interstitial O near the a-ZrO2/a-Al2O3 interface, 5.3 Å from interface 1 in a-ZrO2, bonded to 3 Zr for q = +2 and to 3 Zr for q = -2 by HSE06 (remark: one site in one model; not converged with the cell's size; its depth differs with its charge; this method missed its lab check) => (0/-2) charge transition level above the VBM of amorphous ZrO2 2.06 eV, Ec − E(0/-2), amorphous ZrO2 3.00 eV, (0/-2) charge transition level above the VBM of amorphous Al2O3 2.09 eV, Ec − E(0/-2), amorphous Al2O3 3.35 eV
missing O atom near the interface of amorphous ZrO2 with amorphous SiO2, site in the amorphous ZrO2 film, 3.0 Å off interface 2, CN = 4 (Zr) by r2SCAN (remark: one site in one model; the glass itself may hold the carrier; a lower structure may be missing; the same calculation in HSE06 missed its lab check) => (+2/0) charge transition level above the VBM of amorphous ZrO2 3.94 eV